[DFT-LDA] Bi2Se3 (Pnma), -0.8% biaxial strain in the (010) plane: calculated band gap = 0.7 eV [experiment: unstrained Bi2Se3 (tetradymite, R-3m): band gap 0.27 eV (298 K)]
[DFT (PBEsol)] ErNbO4 (I-4m2), +4.5% biaxial strain in the (001) plane: calculated band gap = 0.0 eV
[DFT (PBE)] GeO2 (C2/c): calculated band gap = 3.4 eV [experiment: GeO2 (rutile, P42/mnm): optical gap 5.35 eV (direct-allowed transition)]
[hybrid DFT (HSE06)] GaSc3O6 (R3), (0001)-plane biaxial strain: +2%: calculated band gap = 5.9 eV